DFT results

r2SCAN with spin–orbit coupling predicts that free holes in Ga2SeS2 (Imm2) (remark: The undoped crystal's own electrons and holes change the coefficient by 10 μV/K or more up to 10¹⁸ per cm³ at 900 K, and the second set's often at heavier doping and lower temperature too. Those values hang on the gap, and on giving electrons and holes the same relaxation time. r2SCAN usually makes a gap too narrow. HSE06 gives these bands a gap of 1.66 eV) has a thermopower S with 1e+18 carriers/cm³ at 300 K of 551 μV K⁻¹, a thermopower S with 1e+19 carriers/cm³ at 300 K of 354 μV K⁻¹, a thermopower S with 1e+20 carriers/cm³ at 300 K of 172 μV K⁻¹ and a thermopower S with 1e+21 carriers/cm³ at 300 K of 57 μV K⁻¹.

r2SCAN predicts that Ca2Ru2O7 (Ima2) has a root mean square displacement (RMSD) of Ca along the crystallographic a axis at 298 K of 0.110 angstrom, a Ca rms displacement from equilibrium along b, ⟨u_b²⟩^(1/2), at 298 K of 0.125 angstrom, an rms vibrational amplitude of calcium in the c direction at 298 K of 0.083 angstrom, a root mean square displacement (RMSD) of Ru along the crystallographic a axis at 298 K of 0.057 angstrom, a Ru rms displacement from equilibrium along b, ⟨u_b²⟩^(1/2), at 298 K of 0.058 angstrom and an rms vibrational amplitude of ruthenium in the c direction at 298 K of 0.053 angstrom.

HSE06 with spin–orbit coupling gives n-type carriers in Ni2In-type SrF2 (P63/mmc) a thermopower S with 1e+18 carriers/cm³ at 600 K of -498 μV K⁻¹, a thermopower S with 1e+19 carriers/cm³ at 600 K of -303 μV K⁻¹ and a thermopower S with 1e+20 carriers/cm³ at 600 K of -128 μV K⁻¹.

r2SCAN+rVV10 predicts that Cs3OBr (P63/mmc) (remark: without LO-TO splitting) has a top zone-centre optical mode of 339 cm^-1.

HSE06 with spin–orbit coupling gives free holes in BaAl(BO3)F2 (P-62c) (remark: The holes are so heavy that they may hop rather than move in bands, which the calculation assumes) a thermopower S with 1e+18 carriers/cm³ at 900 K of 879 μV K⁻¹, a thermopower S with 1e+19 carriers/cm³ at 900 K of 681 μV K⁻¹, a thermopower S with 1e+20 carriers/cm³ at 900 K of 482 μV K⁻¹ and a thermopower S with 1e+21 carriers/cm³ at 900 K of 283 μV K⁻¹.

r2SCAN+rVV10 and r2SCAN predicts that Ti2Se9 (P-1) has a mean longitudinal optical phonon energy of 16 meV.

r2SCAN predicts that La2HfO5 (Pnma) has a lanthanum phonon band centre of 132 cm^-1, a hafnium phonon band centre of 160 cm^-1 and an oxygen phonon band centre of 379 cm^-1.

r2SCAN+U and HSE06 predicts that InCrVF6 (P312) has a static dielectric constant κ of 10.